Within DFT-r2SCAN, ZrMnGe (space group P6̄2m) is found to have a Curie temperature of 466 K, a mean field temperature of 749 K, a Curie Weiss temperature of 749 K, a magnon bandwidth of 269 meV, a spin wave stiffness of 494 meV Å² and an exchange stiffness of 11 pJ/m. Within DFT-r2SCAN, TiNi₂Pd₃ (space group Cmmm) is found to have a Curie temperature of 107 K, a mean field temperature of 144 K, a Curie Weiss temperature of 144 K, a magnon bandwidth of 332 meV, a spin wave stiffness of 465 meV Å² and an exchange stiffness of 2.3 pJ/m. Ta₄MnCo (space group I422) was studied in DFT-r2SCAN, where its Curie temperature equals 286 K. Within DFT-r2SCAN, KCr₂O₄ (space group P2/m) is found to have a Curie temperature of 223 K, a mean field temperature of 408 K, a Curie Weiss temperature of 406 K, a magnon bandwidth of 128 meV, a spin wave stiffness of 55 meV Å² and an exchange stiffness of 1.2 pJ/m. Within r²SCAN+U, EuCuSF (space group P4/nmm) is found to have a Curie temperature of 3.5 K, a mean field temperature of 4.4 K, a Curie Weiss temperature of 4.4 K, a magnon bandwidth of 0.42 meV, a spin wave stiffness of 1.2 meV Å² and an exchange stiffness of 0.05 pJ/m. Within DFT-r2SCAN, Sr₃Fe₂ScO₉ (space group P3̄m1) is found to have a Curie temperature of 255 K, a spin wave stiffness of 316 meV Å² and an exchange stiffness of 5.0 pJ/m. CrV₃O₁₀ (space group P4̄m2) was studied in DFT-r2SCAN, where its Curie temperature equals 121 K, its spin wave stiffness equals 349 meV Å² and its exchange stiffness equals 0.82 pJ/m. La₅AgPb₃ (space group P6₃/mcm) was studied in DFT-r2SCAN, where its Curie temperature equals 262 K, its mean field temperature equals 497 K, its Curie Weiss temperature equals 497 K, its magnon bandwidth equals 551 meV, its spin wave stiffness equals 628 meV Å² and its exchange stiffness equals 1.7 pJ/m. CrWO₄ (space group Cmmm) was studied in r²SCAN+U, where its Curie temperature equals 120 K, its mean field temperature equals 183 K, its Curie Weiss temperature equals 128 K, its spin wave stiffness equals 52 meV Å² and its exchange stiffness equals 1.3 pJ/m. Sc₂PdAl₃ (space group P6₃/mmc) was studied in DFT-r2SCAN, where its Curie temperature equals 143 K. cubic perovskite LiEuH₃ was studied in r²SCAN+U, where its Curie temperature equals 53 K, its mean field temperature equals 71 K, its Curie Weiss temperature equals 71 K, its magnon bandwidth equals 8.2 meV, its spin wave stiffness equals 13 meV Å² and its exchange stiffness equals 0.72 pJ/m. Experimentally, it has a Curie temperature of 37 K (cubic perovskite). LiV₂Br₆ (space group P3̄1m) was studied in DFT-r2SCAN, where its Curie temperature equals 99 K, its mean field temperature equals 142 K, its Curie Weiss temperature equals 142 K, its magnon bandwidth equals 49 meV, its spin wave stiffness equals 110 meV Å² and its exchange stiffness equals 0.99 pJ/m.